With HISS, we obtain for Si at the Al position (Si$_\text{Al}$) in sapphire (Al$_{2}$O$_{3}$) (N↑ − N↓ equivalent to 1 μB at q = -2 and 0 μB at q = -3) (remark: one vibration describes it poorly; such values missed their lab check) a Huang Rhys factor (charge -2, from the geometry of charge -3) of 59, an effective phonon energy (charge -2, along the -2/-3 configuration coordinate) of 43 meV, a Huang Rhys factor (charge -3, from the geometry of charge -2) of 44, an effective phonon energy (charge -3, along the -2/-3 configuration coordinate) of 39 meV and an emission width at 0 K (hole capture at charge -3) of 0.60 eV. Calculations on Ir at the Zr position (Ir$_\text{Zr}$) in monoclinic ZrO$_{2}$ (P2$_{1}$/c) (charge +3, spin 2, about C1 symmetry, nucleus: Zr with 7 O at 2.04 to 2.26 Å, 3.23 Å from the atom with the most spin) with DD-PBE0 on HSE06 geometries (remark: hardly checked against measurements for such a metal; the isotropic part lacks core polarization) yield an axial ⁹¹Zr hyperfine coupling b (A∥ = a + 2b) of -0.87 MHz.